First-principles data

| compound | method | remark | result |
|---|---|---|---|
| the Σ59 (7-13)[11-2] symmetric tilt grain boundary in CsCl-type RuAl | DFT (PBEsol) | not checked against measurements; may depend on the cell's size | grain boundary energy 1.749 J/m² |
| asymmetric 41.0° grain boundary (1 -11 7)/(3 -3 1) (Σ57) in fcc Ir | r2SCAN meta-GGA | not checked against measurements | grain boundary energy 1.79 J/m² |
| monoclinic HfO2 with a (112) twin boundary | r2SCAN meta-GGA | not checked against measurements; a lower structure may exist | grain boundary energy 1.603 J/m²; excess volume per area 0.56 Å |
| the asymmetric 44° grain boundary (1 0 1)/(4 3 -5) in Os2Al3-type Ru2Al3 | DFT (PBEsol) | not checked against measurements | grain boundary energy 1.59 J/m² |